DFT results

crystal; symmetry; functional; result
ZnGeSe2; P3m1; r²SCAN+rVV10; "mean phonon frequency (Zn) 144 cm-1; mean phonon frequency (Ge) 120 cm-1; mean phonon frequency (Se) 139 cm-1"
CsNp(PO₄)₂; P3̄; r2SCAN; "mean on site force constant (Cs) 22 N/m; mean on site force constant (Np) 500 N/m; mean on site force constant (P) 934 N/m; mean on site force constant (O) 306 N/m"